Computed values

Q: What does PBEsol give for the (0001) Sc3Cd surface (space group P63/mmc) (10.4 Å thick layer)?
A: The density of electronic states g(E) within roughly 0.2 eV on either side of the Fermi level is 1.857 states/eV per atom.

Q: What does revPBE give for the (010) surface of NbIrGe (space group Pnma) (3.9 Å film)?
A: The density of electronic states g(E) within roughly 0.2 eV on either side of the Fermi level is 0.903 states/eV per atom.